Calculated properties

Calculations on Ga2AlAs2Sb (space group P3m1) with GGA-PBEsol yield a modulus of rigidity (Hill average) of 35.40 GPa, a VRH Young's modulus of 89.34 GPa, an elastic stiffness coefficient c11 of 114.9 GPa, an elastic stiffness coefficient c12 of 40.96 GPa, an elastic stiffness coefficient c13 of 31.31 GPa and an elastic stiffness coefficient c33 of 125.9 GPa.

Calculations on La2MnSiO6 (space group P4/mmm) with MACE-MPA-0 (machine-learned potential) yield a modulus of rigidity (Hill average) of 61.75 GPa, a VRH Young's modulus of 164.0 GPa, an elastic stiffness coefficient c11 of 256.1 GPa, an elastic stiffness coefficient c12 of 98.01 GPa, an elastic stiffness coefficient c13 of 110.6 GPa and an elastic stiffness coefficient c33 of 279.8 GPa.

With PET-OMAD-S (machine-learned potential), we obtain for Nb5TaAs6 (space group P-6m2) a modulus of rigidity (Hill average) of 88.47 GPa, a VRH Young's modulus of 223.0 GPa, an elastic stiffness coefficient c11 of 207.8 GPa, an elastic stiffness coefficient c12 of 89.78 GPa, an elastic stiffness coefficient c13 of 135.8 GPa and an elastic stiffness coefficient c33 of 321.6 GPa.

With PET-MAD-S 1.6 (machine-learned potential), we obtain for ordered Si0.5Ge0.5 (space group P-3m1) a modulus of rigidity (Hill average) of 49.98 GPa, a VRH Young's modulus of 123.2 GPa, an elastic stiffness coefficient c11 of 148.6 GPa, an elastic stiffness coefficient c12 of 49.88 GPa, an elastic stiffness coefficient c13 of 30.16 GPa and an elastic stiffness coefficient c33 of 174.8 GPa.